HSE06 hybrid DFT predicts that Al₃InPAs₃ in Cm, no. 8 has a density of states within about 0.4 eV of the Fermi level of 0.305 states/eV per atom and an energy of mixing from In4PAs3 and Al4PAs3 in the C2/m structure of 20.68 meV/atom.

HSE06 hybrid DFT gives Co₂PtNiSi₂ in P-4m2, no. 115 a density of states within about 0.4 eV of the Fermi level of 0.348 states/eV per atom.

HSE12s gives La2Zn2GeIn in Amm2 a density of states within about 0.4 eV of the Fermi level of 0.545 states/eV per atom.

HSE12 gives In₄Pb in C2/m, no. 12 a density of states within about 0.4 eV of the Fermi level of 0.395 states/eV per atom.

HSE06 hybrid DFT predicts that B20 RhSn has a density of states within about 0.4 eV of the Fermi level of 0.252 states/eV per atom.

HSE06 hybrid DFT predicts that MgRuAl in Pmmm, no. 47 has a density of states within about 0.4 eV of the Fermi level of 0.252 states/eV per atom, a spin polarisation near the Fermi level of 9.21 % and a largest spin moment on one atom of 0.432 μB.

HSE06 hybrid DFT predicts that Sr₃Ag₂Cu₂P₄ in P-3m1, no. 164 has a density of states within about 0.4 eV of the Fermi level of 0.331 states/eV per atom.

DFT (PBEsol) predicts that BaCaMo₄O₈ in Amm2, no. 38 (+3.6% uniaxial strain along [001]) has a density of states within about 0.4 eV of the Fermi level of 0.310 states/eV per atom, an energy relative to the unstrained cell of 11.49 meV/atom and a uniaxial stress, positive in tension of 8.860 GPa.

r2SCAN meta-GGA gives Ti₈Fe₂ZnCd in I4/mmm, no. 139 (+1.5% uniaxial strain along [001]) a density of states within about 0.4 eV of the Fermi level of 0.712 states/eV per atom, an energy relative to the unstrained cell of 1.128 meV/atom and a uniaxial stress, positive in tension of 1.428 GPa.

HISS predicts that CaYAu₂Li₂ in Cm, no. 8 has a density of states within about 0.4 eV of the Fermi level of 0.469 states/eV per atom and an energy of mixing from CaAuLi and YAuLi in the Imm2 structure of -5.456 meV/atom.

r2SCAN meta-GGA predicts that ordered TiSe₁.₇₅S₀.₂₅ in Cm, no. 8 has a density of states within about 0.4 eV of the Fermi level of 0.295 states/eV per atom.

DFT (PBEsol) gives TiIr₃O₈ in R-3, no. 148 a density of states within about 0.4 eV of the Fermi level of 0.447 states/eV per atom, a shear modulus (Hill average) of 141.4 GPa, a Young's modulus (Hill average) of 367.6 GPa, an elastic constant C11 of 491.0 GPa, an elastic constant C12 of 189.6 GPa and an elastic constant C13 of 227.5 GPa.

r2SCAN meta-GGA gives MoIrPt8 in P4/m a density of states within about 0.4 eV of the Fermi level of 0.913 states/eV per atom, a highest zone-centre vibration of the computed cell of 188.9 cm⁻¹ and an energy of mixing from IrPt4 and MoPt4 in the I4/m structure of -30.08 meV/atom.

r2SCAN meta-GGA predicts that ordered Rh₃As₁.₅P₀.₅ in Fmm2, no. 42 has a density of states within about 0.4 eV of the Fermi level of 0.530 states/eV per atom and a highest zone-centre vibration of the computed cell of 419.2 cm⁻¹.

HSE12s predicts that TaPt in Pmma, no. 51 has a density of states within about 0.4 eV of the Fermi level of 0.630 states/eV per atom.

DFT (PBEsol) predicts that TaNb₃Au in Cmmm, no. 65 has a density of states within about 0.4 eV of the Fermi level of 0.927 states/eV per atom, a shear modulus (Hill average) of 48.39 GPa, a Young's modulus (Hill average) of 133.9 GPa, a highest zone-centre vibration of the computed cell of 224.8 cm⁻¹, an energy of mixing from Ta4Au and Nb4Au in the Fmmm structure of -8.697 meV/atom and a Poisson's ratio (Hill average) of 0.384.

HSE06 hybrid DFT predicts that Ir₂SnGeTe₈ in P-1, no. 2 has a density of states within about 0.4 eV of the Fermi level of 0.358 states/eV per atom, a highest zone-centre vibration of the computed cell of 187.3 cm⁻¹ and an energy of mixing from IrSnTe4 and IrGeTe4 in the C2/m structure of 6.100 meV/atom.

HSE06 hybrid DFT predicts that Pd₂PtTe₃Se₃ in R3, no. 146 has a density of states within about 0.4 eV of the Fermi level of 0.311 states/eV per atom, a highest zone-centre vibration of the computed cell of 212.0 cm⁻¹ and an energy of mixing from PdTeSe and PtTeSe in the P3m1 structure of 4.745 meV/atom.

DFT (PBEsol) predicts that TaNb2Si2 in P4/mbm has a density of states within about 0.4 eV of the Fermi level of 0.551 states/eV per atom, a shear modulus (Hill average) of 125.2 GPa, a Young's modulus (Hill average) of 313.8 GPa, an elastic constant C11 of 380.0 GPa, an elastic constant C12 of 145.7 GPa and an elastic constant C13 of 137.8 GPa.

MS0 predicts that In₂Ga₃P₃Te₃ in Pmm2, no. 25 has a density of states within about 0.4 eV of the Fermi level of 0.049 states/eV per atom.

r2SCAN meta-GGA gives Cr₂Ni₃Pt₃ in Fmmm, no. 69 a density of states within about 0.4 eV of the Fermi level of 1.040 states/eV per atom, a spin polarisation near the Fermi level of 30.48 %, a highest zone-centre vibration of the computed cell of 276.9 cm⁻¹, a largest spin moment on one atom of 2.976 μB and an energy of mixing from CrPt3 and CrNi3 in the Pm-3m structure of -43.45 meV/atom.

DFT (PBEsol) gives aluminium diboride in P6/mmm, no. 191 a density of states within about 0.4 eV of the Fermi level of 0.125 states/eV per atom, a Drude plasma energy (mean over directions) of 9.097 eV, a Drude plasma energy (in the basal plane) of 8.428 eV, a Drude plasma energy (along c) of 10.30 eV, a resistivity times mean free path, ρλ (mean over directions) of 8.900 10⁻¹⁶ Ω m² and a resistivity times mean free path, ρλ (in the basal plane) of 10.65 10⁻¹⁶ Ω m².

r2SCAN meta-GGA gives GeSn₂ in P3m1, no. 156 a density of states within about 0.4 eV of the Fermi level of 0.114 states/eV per atom.

PBEsol+SOC predicts that YMnFeGe₂ in I-4m2, no. 119 has a density of states within about 0.4 eV of the Fermi level of 0.731 states/eV per atom and a largest orbital moment on one atom, in size of 0.071 μB.

DFT-LDA predicts that TiMo₃S₆Te₂ in P3m1, no. 156 (-1.5% biaxial strain in the (0001) plane) has a density of states within about 0.4 eV of the Fermi level of 0.175 states/eV per atom, an energy relative to the unstrained cell of 6.685 meV/atom and a mean in-plane stress, positive in tension of -3.958 GPa.

vdW-DF3-opt2 gives PbGeTe₃ in P-31m, no. 162 a density of states within about 0.4 eV of the Fermi level of 0.518 states/eV per atom.

r2SCAN meta-GGA predicts that Fe₂Pd₃Ag in P4/mmm, no. 123 has a density of states within about 0.4 eV of the Fermi level of 0.674 states/eV per atom, a spin polarisation near the Fermi level of -61.23 %, a highest zone-centre vibration of the computed cell of 248.4 cm⁻¹ and a largest spin moment on one atom of 3.345 μB.

SG4 gives MoGaSb in I4mm a density of states within about 0.4 eV of the Fermi level of 0.254 states/eV per atom.

r2SCAN+SOC gives BaSrAu₄Ag₂Zn₄ in C2/m, no. 12 (at 1.5 GPa) a density of states within about 0.4 eV of the Fermi level of 0.330 states/eV per atom.

r2SCAN meta-GGA gives SrCu₂O₃ in Pmmn, no. 59 a density of states within about 0.4 eV of the Fermi level of 0.296 states/eV per atom.

LAK gives VGe in P2₁3, no. 198 a density of states within about 0.4 eV of the Fermi level of 0.550 states/eV per atom.

DFT-LDA predicts that ZrRu2N3 in P4/mmm has a density of states within about 0.4 eV of the Fermi level of 0.969 states/eV per atom, a spin polarisation near the Fermi level of -0.15 % and a largest spin moment on one atom of 0.335 μB.